First-principles data

DFT (r2SCAN) run on baddeleyite-type HfO2, Lu_Hf-Ca_Hf (remark: the host may rearrange around Ca_Hf–Lu_Hf(-1)) finished: metastable (-1/-2) charge transition level above the VBM = 1.02 eV